Computed values

| formula | symmetry | system | method | result |
|---|---|---|---|---|
| Co-Sn-Al compound Co$_6$Sn$_5$Al | Cmmm, no. 65 | constrained to the Co$_6$Ga$_5$Al lattice | HSE06 | density of states within about 0.4 eV of the Fermi level 0.555 states/eV per atom |
| ruthenium palladium iridium silicide (RuPd$_3$Ir$_2$Si$_3$) | Cm, no. 8 | - | optB88-vdW | density of states within about 0.4 eV of the Fermi level 0.664 states/eV per atom |
| cobalt silicide (Co$_3$Si) | Pm$\bar{3}$m, no. 221 | spins antiparallel between neighbouring (111) planes | HSE12s | density of states within about 0.4 eV of the Fermi level 0.183 states/eV per atom; largest spin moment on one atom 1.959 μB |
| TaTe2 | P-6m2 | - | HSE06+D3(BJ) | density of states within about 0.4 eV of the Fermi level 0.567 states/eV per atom |